In2PSb [P1], Ge substituting for Sb (site 2 of 2), 1 in 9 | hybrid DFT (HSE06) | calculated maximum gap around the Fermi energy 0.402 eV | calculated ε(lowest unoccupied) − ε(highest occupied) 0.000 eV
Au2InMg3 [Pmc21], (110) slab, film thickness 4.0 Å | DFT (r2SCAN) | calculated electronic band gap 0.00 eV
InGa4Bi [F-43m], Tl substituting for Ga, 25% Tl | hybrid DFT (HSE06) | electronic density of states near the Fermi level (within about 0.4 eV) 0.362 states/eV per atom
chalcopyrite P2SnZn, Cr_Sn, 1 out of 8 | DFT (r2SCAN) | cell parameter a 5.627 angstrom | cell parameter along the c axis 11.21 angstrom | average distance from the impurity site to the 4 nearest atoms 2.324 angstrom | relative change in mean atomic volume -1.870 %
As3BGaIn [P1], neutral In_Ga (site 1 of 2), cell size N_atoms = 24 | DFT (r2SCAN) | average nearest-neighbor outward relaxation at the defect site 0.095 angstrom | largest displacement magnitude among host-lattice atoms 0.106 angstrom
BiLa2S [R-3m], Ba_La, 1 out of 14 | r2SCAN+D3(BJ)-ATM+SOC (remark: doubtful: it includes the strain energy of another functional's geometry) | ΔE_sub 0.35 eV
CoPdV2 [P4/mmm], (110) slab, film thickness 7.4 Å | DFT-PBEsol | electronic density of states near the Fermi level (within about 0.2 eV) 1.134 states/eV per atom
Ni2GaP, (010) film, about 8 Å thick (on the ordered crystal's own axes) | DFT-PBEsol | cell parameter a 5.175 angstrom | unit cell dimension b 6.788 angstrom | mean nearest-neighbour (NN) spacing 2.249 angstrom | height difference Δz between the highest and lowest atoms 7.960 angstrom
Nb6WRh [I4/mmm] | DFT-PBEsol | electronic density of states near the Fermi level (within about 0.4 eV) 0.787 states/eV per atom
AgAlCu5Rh [Pmm2] | optB88-vdW | electronic density of states near the Fermi level (within about 0.4 eV) 0.447 states/eV per atom
Al2C4NbTi5 [P3m1] | DFT (r2SCAN) | electronic density of states near the Fermi level (within about 0.4 eV) 0.319 states/eV per atom
Mg2Se5Zn3 [I-4m2], (100) slab, film thickness 8.1 Å | hybrid DFT (HSE06) | VBM depth below vacuum 6.57 eV
CrLa2O6 [C2/c], (001) slab, film thickness 16.0 Å | optB88-vdW | VBM depth below vacuum 5.26 eV
Bi5S2SbTe7 [Cm] | HSE06+D3(BJ) | calculated electronic band gap 0.97 eV
Ir3LaNi2 [P6/mmm], Pd_Ni, 1 out of 12 | r2SCAN+rVV10 | electronic density of states near the Fermi level (within about 0.4 eV) 0.845 states/eV per atom
Nb3Se5 [P1], neutral V_Nb (site 5 of 6), in the niobium-rich limit, using a cell of 48 atoms | optB88-vdW (remark: doubtful: it includes the strain energy of another functional's geometry) | formation energy E_f 3.54 eV